First-principles data

r²SCAN run on Sc5MnRh6 [Immm] finished: density = 7.71 g/cm³, energy above competing phases = 3 meV/atom, cohesive energy = 5.65 eV/atom, states at Fermi level = 0.23 per eV per atom
GGA-PBEsol run on ScVB4 (0001) surface [P6/mmm, no. 191] finished: surface energy = 3.54 J/m2
BEEF-vdW, on RPBE's structures run on Ta4Ni2C (111) surface [Fd-3m, no. 227] finished: adsorption energy of CO by BEEF-vdW = -2.34 eV
RPBE run on Cu2CdGeTe4 (001) surface [I-42m, no. 121] finished: adsorption energy of H by RPBE = 0.96 eV
r2SCAN+rVV10 run on ScGe (101) surface [Cmcm, no. 63] finished: surface energy = 1.28 J/m2
r²SCAN run on HfTa3C2 [P3m1, no. 156] (remark: the magnetic order is undecided) finished: net moment = 0.05 μB/atom
r²SCAN run on ZrAgZn [P4/nmm, no. 129] finished: net moment = 0.00 μB/atom
r²SCAN run on Ta4W3 (105) surface [I4/mmm, no. 139] finished: work function = 4.60 eV
HSE run on Na3AgSn2O6 [C2/m, no. 12] finished: theoretical least direct gap = 2.95 eV, density = 5.63 g/cm³, energy above competing phases = 21 meV/atom
r²SCAN run on WIrB4 [P-6m2, no. 187] finished: net moment = 0.00 μB/atom
r²SCAN run on MnGa2 [P4/mmm, no. 123] finished: density = 6.59 g/cm³, energy above competing phases = 20 meV/atom, cohesive energy = 3.13 eV/atom, states at Fermi level = 0.50 per eV per atom
r²SCAN run on La4Ge7 [C2221], (110) surface finished: adsorption energy of whole NH3 in r2SCAN = -0.91 eV